We ran DFT-r2SCAN on CsNaCO<sub>3</sub> (C222<sub>1</sub>, No. 20) and found that its volume is 17.3 Å³ per atom.